First-principles data

hexagonal MoC(11-20)/monoclinic HfZrO4(10-2) [ferroelectric hafnia (210)] junction by r²SCAN+rVV10 → shortest nearest-neighbor distance across the interface 1.99 Å, dipole-induced potential shift at the interface 0.56 eV
B_Si at the NiSi2(001)/Si(001) interface, 1.69 × 10¹⁴ atoms per square centimeter by r2SCAN (remark: a nearly equal site gives another shift; the reference site may not be converged; an idealized interface; this method failed its lab check) → interfacial segregation energy (Si bulk reference) -0.62 eV, impurity segregation energy (interface minus bulk NiSi2) -1.03 eV, site energy inside NiSi2 with respect to that inside Si 0.41 eV
Pm-3m SrTiO3(100) on P-6m2 WN(10-10) by r²SCAN+rVV10 (remark: carriers leaked into the film; this method missed its lab check) → out-of-plane electronic dielectric constant of the film 5.63
enargite Cu3AsS4(110)/4H SiC(10-10) junction by r²SCAN+rVV10 with HSE06 band edges → hole barrier from Cu3AsS4 into SiC 0.89 eV, electron barrier from SiC into Cu3AsS4 -1.28 eV
R-3m HgIn(11-20) on F-43m HoNiSb(110) by r²SCAN+rVV10 with HSE06 band edges (remark: this method failed a lab check: a barrier's change between two metals on one substrate; 4f levels left out) → Schottky barrier to the conduction band 0.22 eV, Schottky barrier to the valence band 0.19 eV
Ti3Rh5 on AlN(000-1) by r2SCAN → specific interfacial energy 2.37 J/m2
anti-ThCr2Si2-type Gd2BiO2(101)/orthorhombic PdSi(011) junction by r²SCAN+rVV10 → work of interfacial separation 1.68 J/m2, shortest nearest-neighbor distance across the interface 1.69 Å, ΔΦ (Gd2BiO2 relative to PdSi) -2.55 eV
cubic InP(110)/tetragonal ZnGeAs2(101) junction by r²SCAN+rVV10 → work of interfacial separation 0.88 J/m2, shortest nearest-neighbor distance across the interface 2.25 Å, dipole-induced potential shift at the interface 0.11 eV
TaSi2 on top of AlGaN2(000-1) by r2SCAN → specific interfacial energy 1.64 J/m2
orthorhombic W2C(111)/SiO2(001) [P4_12_12] junction by r²SCAN+rVV10 → shortest nearest-neighbor distance across the interface 1.92 Å
La on top of InAlP2(001) by r2SCAN → specific interfacial energy -2.93 J/m2
rhombohedral Bi(0001)/cubic SnTe(111) junction by r²SCAN+rVV10 (remark: this method failed a lab check: work of separation) → work of interfacial separation 0.51 J/m2
MgS–Al0.75Ga0.25As0.9375Sb0.0625 heterointerface, coherently strained to (110)-oriented Ge by HSE06 with spin–orbit coupling → hole barrier from MgS into Al0.75Ga0.25As0.9375Sb0.0625 -2.590 eV, calculated bandgap of MgS 4.534 eV, calculated bandgap of Al0.75Ga0.25As0.9375Sb0.0625 1.766 eV
rutile RuO2(101)/trigonal La2O3(0001) junction by r²SCAN+rVV10 → shortest nearest-neighbor distance across the interface 1.99 Å, dipole-induced potential shift at the interface 1.22 eV
Zr3Cu4Si2 on top of GaP(100) by r2SCAN → specific interfacial energy 0.03 J/m2
P63mc BeO(10-10) on Pnma GdAlO3(110) by r²SCAN+rVV10 with HSE06 band edges (remark: 4f levels left out) → hole barrier from BeO into GdAlO3 0.56 eV, electron barrier from GdAlO3 into BeO 3.32 eV